When orthorhombic Cu2CdSiS4 in Pmn21, No. 31 is calculated with an optimally tuned hybrid (PBE-based, with a spin-orbit correction), the theoretical Eg^dir − Eg (optimally tuned hybrid) is 0.00 eV.
We ran an optimally tuned hybrid (PBE-based) on chalcopyrite magnesium silicon phosphide and found that its theoretical Eg^dir − Eg (optimally tuned hybrid) is 0.00 eV, its optimally tuned short-range exact-exchange fraction is 25.5 % and its spread of the Wannier function used for tuning is 2.87 Å².
When orthorhombic KCuZrSe3 in Cmcm, No. 63 is calculated with an optimally tuned hybrid (PBE-based, with a spin-orbit correction), the theoretical Eg^dir − Eg (optimally tuned hybrid) is 0.00 eV.
When orthorhombic BaSm2O4 in Pnma, No. 62 is calculated with an optimally tuned hybrid (PBE-based) (remark: 4f levels left out), the theoretical Eg^dir − Eg (optimally tuned hybrid) is 0.00 eV, the optimally tuned short-range exact-exchange fraction is 24.6 % and the spread of the Wannier function used for tuning is 1.42 Å².
When BaMg2P2 in P-3m1 is calculated with an optimally tuned hybrid (PBE-based, with a spin-orbit correction), the theoretical Eg^dir − Eg (optimally tuned hybrid) is 0.69 eV.
We ran an optimally tuned hybrid (PBE-based, with a spin-orbit correction) on monoclinic Rb2Zn3O4 in C2/c, No. 15 and found that its theoretical Eg^dir − Eg (optimally tuned hybrid) is 0.00 eV.
We ran an optimally tuned hybrid (PBE-based, with a spin-orbit correction) on orthorhombic Pb3TiO5 in Pmm2, No. 25 and found that its theoretical Eg^dir − Eg (optimally tuned hybrid) is 0.57 eV.
When Ca2La2MgTi3O12 in P1 is calculated with an optimally tuned hybrid (PBE-based, with a spin-orbit correction), the theoretical Eg^dir − Eg (optimally tuned hybrid) is 0.00 eV.